Computed values

Formula; System; Method; Remark; Bader charge of Ir (ground state) [e]; Bader charge of Ir (with the core hole, counting its charge) [e]
(2×2)-O_fcc/Ir(111) at θ_O = 0.25; "surface Ir atom (bonded to H and 9 Ir; 1.2 Å below the adsorbate-free surface's top heavy atom) beside intact adsorbed SiHMe3, coverage 0.98 × 10¹⁴ cm⁻²"; r²SCAN on r²SCAN+rVV10 geometries; at best metastable, as a reacted form is lower; -0.02; -0.18